H$_{2}$YGaO$_{4}$ (space group Pm)
functional: AM05
remark: doubtful: it includes the strain energy of another functional's geometry
energy relative to the composition-weighted average of HYO$_{2}$ and HGaO$_{2}$ in their Pmn21 forms: 70.76 meV atom⁻¹